DFT results

W (space group Im-3m), He trapped at a vacancy by r2SCAN+rVV10 on rescaled r2SCAN geometries (remark: not checked against measurements) => log10 of the vacancies per host atom needed to trap half of the He (100 °C) -64.9, log10 of the vacancies per host atom needed to trap half of the He (400 °C) -35.6, log10 of the vacancies per host atom needed to trap half of the He (800 °C) -22.0